Task: estimate the harmonic transition-state theory on optB88-vdW//rev-vdW-DF2 result for the reaction Mo((CH3)3CN)2Cl2* → Mo((CH3)3CN)Cl2* + (CH3)3CN* on Mo(110) precovered with 3.4 C2H5 per nm² (surface cell area 1.75 nm²) (remark: the same calculation in rev-vdW-DF2 missed its lab check on clean surfaces' barriers; may be too fast, as any rise to the separated fragments isn't counted).
Answer: log10(sr) at 300 °C, with sr the reactive sticking coefficient without blocking by the layer 0.0